Simulation summary

ordered Si<sub>0.75</sub>Sn<sub>0.25</sub> (P-4m2, no. 115), (001)-plane biaxial strain: +1.6%, cell clamped out of plane by GW (G₀W₀@PBE) -> calculated band gap 0.72 eV
ordered Ta<sub>0.5</sub>Nb<sub>0.5</sub>N (P-6, no. 174), (0001)-plane biaxial strain: -1.6% by DFT (PBE) -> density of states within about 0.4 eV of the Fermi level 0.125 states/eV per atom